{"formula": "hafnium vacancy in free-standing single-layer 1T-HfSe₂", "xc": "dielectric-dependent range-separated hybrid r2SCAN", "remark": "a charge is only barely stable", "favored charge state with the Fermi energy at the gap centre [e]": 0.00, "highest stable charge state [e]": 2, "smallest stable q (signed) [e]": -2}
{"formula": "NH on the mixed aluminum/nickel-terminated NiAl (110) surface", "xc": "optB88-vdW//rev-vdW-DF2", "remark": "the same calculation in rev-vdW-DF2 missed its lab check", "formation energy referenced to gas-phase NH₃ and H₂ [eV]": -0.42}
{"formula": "clean (010) face of orthorhombic NiSi (Pnma, shortest axis b)", "case": "C atom (bonded to 3 H and Ga, and to Ni of the surface) of intact adsorbed GaMe3, coverage = 0.89/nm2", "xc": "r2SCAN on r2SCAN+rVV10 geometries", "remark": "the thin slab distorts; the surface is metastable, as it has a lower form; at best metastable, as a reacted form is lower", "initial-state Bader charge of C (no core hole) [e]": -0.34, "atoms-in-molecules (AIM) charge on C with the core vacancy present and its charge counted [e]": -1.19, "gain in QTAIM electron population of the adsorbate due to the core hole (exaggerates the charge transfer)": 0.56}
{"formula": "P21/c ZrO₂ with 6.25% of the cations replaced by Sm, charge-balanced by O vacancies at 1.56% site concentration", "case": "zero external stress, random alloy modelled by one Zr₃₀Sm₂O₆₃ SQS", "xc": "DFT (r2SCAN)", "remark": "not checked against measurements", "energy relative to the polar orthorhombic Pca2_1 phase [meV per formula unit]": -36.1}
{"formula": "gaseous AsH2(tBu)", "case": "name: (tert-butyl)arsine", "xc": "ωB97M-V without VV10//ωB97X-D3(BJ)", "remark": "not checked against measurements", "α_iso (static, electronic) [Å3]": 12.7}
{"formula": "self-trapped holes (a peroxide at charge +2) in amorphous In-Ga-Zn oxide (In:Ga:Zn = 2:1:1)", "case": "on atoms within a few Å of an O site at the top of the valence band, originally bonded to Zn at 1.98 Å, In at 2.15 Å, In at 2.17 Å, In at 2.32 Å", "xc": "hybrid DFT (HSE06)", "remark": "a learned potential made the glass; not checked against measurements, and a related check on crystals missed; a single hole may be bound too weakly; one site in one model; a lower form of another sort isn't counted", "(2+/+) charge transition level below the CBM [eV]": 0.51, "(+/0) charge transition level below the CBM [eV]": 1.73, "(2+/+) charge transition level above the VBM [eV]": 1.61, "(+/0) charge transition level above the VBM [eV]": 0.39}
{"formula": "one Na atom on free-standing graphene with a six-atom hole (one ring)", "case": "where it lands", "xc": "r2SCAN+rVV10", "remark": "this method missed its lab check", "out-of-plane distance from the center plane of the sheet [Å]": 0.00}
{"formula": "isolated neutral Ca–Mo atom pair", "case": "lowest-lying state found, classical elastic scattering, repulsive part of the interaction, vs. relative kinetic energy", "xc": "scalar-relativistic r2SCAN", "remark": "not checked against measurements", "momentum transfer cross-section σmt at a collision energy of 100 eV [Å²]": 3.96, "momentum transfer cross-section σmt at a collision energy of 300 eV [Å²]": 2.44, "momentum transfer cross-section σmt at a collision energy of 1000 eV [Å²]": 1.30, "momentum transfer cross-section σmt at a collision energy of 3000 eV [Å²]": 0.637}
{"formula": "B-tantala", "case": "point defect Cl_O, occupying 4e with 2 Ta neighbours at an average 1.91 Å", "xc": "DD-RSH-CAM", "remark": "a further charge may be stable; this method missed its lab check", "maximum stable charge state [e]": 1, "lowest value of q among the stable charge states [e]": 0.00}
{"formula": "α-AlF₃(01-12) with a single AlF₃ ad-unit", "case": "ligand transfer F* + HCOOH → HCOO* + HF, which hands HCOO to the added Al atom (originally bonded to 5 F), cell area 1.92 nm²", "xc": "r2SCAN+rVV10", "remark": "this method missed its lab check on barriers; a higher saddle may lie on the way; a lower path may exist; the barrier may be largely the molecule's release from another site; the product has a lower form", "highest overall barrier between any state and a later state, with the desorption step counted [eV]": 2.72}
{"formula": "gas-phase dissociation GeH2(SMe2) → GeH2 + Me2S", "xc": "ωB97M-V//ωB97X-D3(BJ)", "remark": "not checked against measurements", "D_0 [eV]": 0.93}
{"formula": "isolated neutral I–Ir atom pair", "case": "most stable electronic state found, E = 0 for the dissociated atoms", "xc": "scalar-relativistic CCSD(T)", "remark": "not checked against measurements; lacks spin-orbit coupling, which matters here", "two-body interaction energy at 1.2 Å separation [eV]": 137.7, "two-body interaction energy at 1.3 Å separation [eV]": 88.62, "two-body interaction energy at 1.4 Å separation [eV]": 56.03, "two-body interaction energy at 1.5 Å separation [eV]": 34.91, "two-body interaction energy at 1.6 Å separation [eV]": 21.16, "two-body interaction energy at 1.8 Å separation [eV]": 6.399}
{"formula": "SiO2 on Si0.5Ge0.5(001) strained to Si", "case": "Si dangling bond (backed by two Si and one Ge, a centre of the Pb family) near the interface, 0.9 Å into the Si0.5Ge0.5 from interface 1, total charge +1, reaction: Si-H + H on an anion → bare Si + H2", "xc": "HISS", "remark": "one path at one site in one model; the reactants have a lower arrangement; the same calculation in HSE06 missed its lab check", "reactant-state energy relative to the separated neutral dangling bond, H₂ gas molecule and hole at the top of the Si₀.₅Ge₀.₅ valence band [eV]": -0.21}
{"formula": "reaction TaCp(CO)* → Ta(CO)* + (Cp)* on N-terminated ε-TaN(10-11)", "xc": "harmonic transition-state theory on rev-vdW-DF2", "remark": "this method missed its lab check on barriers; no saddle, and the path may rise further", "log10 kf(200 °C) in s⁻¹": -2.9, "log10 kf(300 °C) in s⁻¹": -0.2, "log10 kf(400 °C) in s⁻¹": 1.6, "log10 of the reverse rate constant in s⁻¹ at 300 °C, per site at unit coverages": 11.2}
{"formula": "single Pt adatom on freestanding graphene with a six-atom vacancy where one complete ring is removed", "case": "in its adsorbed configuration", "xc": "r2SCAN+rVV10", "net Bader charge of Pt [e]": 0.32, "local magnetic moment on the Pt atom from Hirshfeld partitioning [μ_B]": 0.05, "net magnetic moment (spin) [μ_B]": 1, "shortest platinum–carbon distance [Å]": 1.88}
{"formula": "(N₂)_i in amorphous In–Ga–Zn–O (In:Ga:Zn = 3:2:1)", "case": "at a site next to a void, relaxing in charge state 0 to molecular N₂ with one N not bonded to any metal and the other bonded to In at 2.49 Å, Fermi level at the CBM, relative to N₂ gas", "xc": "HISS", "remark": "a learned potential made the glass; not checked against measurements; without dispersion; one site in one model", "E_form, charge state 0 [eV]": 1.90}
{"formula": "gas-phase dissociative ionization e⁻ + Rh(C4H6) → Rh⁺ + 1,3-C4H6 + 2 e⁻", "case": "ligand: butadiene", "xc": "CCSD(T)//ωB97X-D3(BJ)", "remark": "not checked against measurements; a large triples correction; an atom's spin-orbit lowering may be too small", "0 K thermochemical threshold energy [eV]": 9.59}
{"formula": "amorphous InGaZnO4 with 6.9 OH per nm²", "case": "N atom (bonded to 2 C, and to Zn of the surface) of intact adsorbed pyridine, coverage 0.86 per nm²", "xc": "HSE06 ΔSCF on r2SCAN+rVV10 geometries", "remark": "not checked against measurements; one small patch, and a learned potential made the glass; the surface is metastable, as it has a lower form; a bond of the surface opens", "core-level N 1s binding-energy shift (relative to N bonded to 2 C in gaseous pyridine) [eV]": 0.15}
{"formula": "alpha-quartz silica", "case": "Al_Si-F_O associate, charge +1, spin 1/2, about C1 symmetry, nucleus: O with 1 Si at 1.65 Å and 1 Al at 1.72 Å, with the most spin", "xc": "r2SCAN on HSE06 geometries", "remark": "HSE06, which gave the structure, may spread the hole too far; in a test radical the isotropic part was over 25% off the all-electron value", "isotropic part of the ¹⁷O hyperfine tensor [MHz]": -39.9, "axial component of the ¹⁷O hyperfine tensor, (A∥ − A_iso)/2 [MHz]": -56.1}
{"formula": "Pca21-phase Hf₀.₅Zr₀.₅O₂ doped with 12.5% Y and 6.25% Ti (cation-site basis) and containing 3.12% compensating O vacancies (O-site basis)", "case": "0 GPa, Hf₁₃Zr₁₃Y₄Ti₂O₆₂ quasirandom supercell, single configuration, single domain, 1-axis on the long axis, 3-axis on the polarization vector as defined from cubic fluorite", "xc": "hybrid DFT (HSE06)", "remark": "not checked against measurements; the polar phase is strongly distorted", "piezoelectric tensor component d33 [pm/V]": -0.7, "piezoelectric tensor component d31 [pm/V]": -1.8, "piezoelectric tensor component d32 [pm/V]": -0.6, "piezoelectric tensor component d15 [pm/V]": 0.1, "piezoelectric tensor component d24 [pm/V]": 9.6, "d33,f (clamped film, along c) [pm/V]": -1.33}
{"formula": "adsorbed MoCl₅ on Si-terminated Mo₅Si₃(110)", "xc": "rev-vdW-DF2", "remark": "this method missed its lab check on binding energies", "adsorption free energy in the harmonic approximation at 200 °C and 10 Pa [eV]": -2.37, "adsorption free energy in the harmonic approximation at 300 °C and 10 Pa [eV]": -2.06, "adsorption free energy in the harmonic approximation at 400 °C and 10 Pa [eV]": -1.75}
{"formula": "amorphous InGaZnO_x (In/Ga/Zn molar ratio 3/1/1)", "case": "Zn atom (bonded to 4 O at 1.92 to 2.01 Å), pristine, quenched model 3", "xc": "r2SCAN with semicore states", "remark": "such values missed their lab check; a learned potential made the glass; the sign means little, as η is near 1", "⁶⁷Zn quadrupolar coupling constant C_Q [MHz]": -15.3}
{"formula": "unsupported ultrathin film of alpha-phase Al₂O₃ (corundum, R-3c) consisting of 6 cation layers parallel to (11-20)", "case": "4.8 × 4.8 × 13.0 Å cell setting, surface peroxide formed by adding 1 O per face per 36 Å² cell", "xc": "r2SCAN+rVV10", "remark": "not checked against measurements", "ECoN in cation layer 1 from the surface (mean of both sides)": 4.8, "ECoN in cation layer 2 from the surface (mean of both sides)": 5.7, "ECoN in cation layer 3 from the surface (mean of both sides)": 5.8}
{"formula": "ferroelectric Pca2_1 ZrO₂(001) film sandwiched between Pt(111) electrodes under short-circuit conditions", "case": "8 cation planes thick, fcc Pt strained to fit the film, abrupt single-domain model, polarization counted from cubic fluorite, at the interface that the polarization points away from", "xc": "r2SCAN+rVV10", "remark": "not checked against measurements; the electrode is strained by up to 5.3%; an electrode reconstructed", "number of contacts per unit area between film O and electrode Pt atoms [per nm²]": 7.5, "minimum distance between O in the film and Pt in the electrode [Å]": 1.98, "interatomic distance averaged over O(film)···Pt(electrode) contacts [Å]": 1.98, "number of contacts per unit area between film Zr and electrode Pt atoms [per nm²]": 22.5, "minimum distance between Zr in the film and Pt in the electrode [Å]": 3.40, "interatomic distance averaged over Zr(film)···Pt(electrode) contacts [Å]": 3.54}
{"formula": "gas-phase ion-pair formation e⁻ + SiF3(OiPr) → SiF3⁻ + OiPr⁺ (rearranged) + e⁻", "xc": "CCSD(T)//ωB97X-D3(BJ)", "remark": "not checked against measurements", "0 K thermochemical threshold energy [eV]": 8.86}
{"formula": "the gas-phase reaction MgCp(iPr) → MgCp + iPr", "xc": "a collision-limit estimate on r2SCAN-D4//PBE0-D3(BJ)", "remark": "not checked against measurements", "log10 k∞ (s⁻¹), upper bound, 200 °C": -2.3, "log10 k∞ (s⁻¹), upper bound, 300 °C": 1.3, "log10 k∞ (s⁻¹), upper bound, 400 °C": 3.8}
{"formula": "substitutional Ta on the Ru site in amorphous Ru₅₀Ta₅₀", "case": "site-averaged", "xc": "RPBE on r2SCAN geometries", "remark": "the same calculation in r2SCAN missed its lab check; a learned potential made the glass; only 2 sites gave a value; sites were chosen for an easy hop of the host's atom", "activation energy of the vacancy hop relative to that of Ru itself (difference in barriers minus vacancy binding) [eV]": -0.19}
{"formula": "Si(111):Cl, one Cl on each top Si atom, after substituting F for 0.9 Cl per nm²", "case": "reaction Cl(surface) + HF(g) → F(surface) + HCl(g), cell area 1.15 nm²", "xc": "r2SCAN+rVV10", "remark": "this method missed its lab check on metals", "mean ΔE_rxn from zero up to this coverage [eV]": -0.18}
{"formula": "reaction Ti(CH₃)Cl₃(g) + SiH₄(g) → Ti(SiH₃)(CH₃)Cl₂(g) + HCl(g)", "xc": "ωB97M-V//ωB97X-D3(BJ)", "remark": "not checked against measurements", "enthalpic barrier at 298 K from infinitely separated reactants along the singlet reaction path [kJ mol⁻¹]": 189.8}
{"formula": "tetragonal (P42/nmc) HfO2 with Sr on 6.25% of the cation sites and compensating vacancies on 3.12% of the O sites", "case": "clamped to the polar phase's (001) plane at 0% biaxial strain, in its own lowest orientation, one quasi-random Hf30Sr2O62 cell", "xc": "r2SCAN+rVV10", "remark": "the tetragonal cell is distorted, and is tetragonal only on average", "mass density [g cm⁻³]": 10.064, "ω_eff of the polar phonons [cm^-1]": 263}
{"formula": "the gas-phase dissociation WCl4(OH)⁻ → WCl4 + OH⁻", "xc": "ωB97M-V//ωB97X-D3(BJ)", "remark": "not checked against measurements", "dissociation energy D_0 [eV]": 5.03}
{"formula": "N interstitial within a freestanding 2H-MoTe₂ monolayer", "xc": "r2SCAN+rVV10", "remark": "the same atoms are lower as another defect; not checked against measurements", "formation energy of the neutral defect relative to gas-phase N₂ [eV]": 2.00}